First-principles data

[the RPA on the spins' coupling (on r²SCAN+U's orbitals)] NH4Fe3(SO4)2(OH)6 (No. 5): RPA energy difference ΔE = E(AFM) − E(FM) = -60 meV per magnetic atom, J_RPA for the M–X–M superexchange path = -22.6 meV
[r²SCAN] ZnAl4As4Se (No. 160): ρ_calc = 4.01 g/cc, energy relative to competing phases = 4 meV per atom, E_coh = 3.65 eV per atom
[HSE] diaspore (AlO(OH)) (No. 62): calculated Eg = 7.7 eV
[r²SCAN] Zr2Mn4P3 (Amm2): ρ_calc = 6.13 g/cc, energy relative to competing phases = 50 meV per atom, E_coh = 4.71 eV per atom, electronic density of states at the Fermi level N(EF) = 0.24 per eV per atom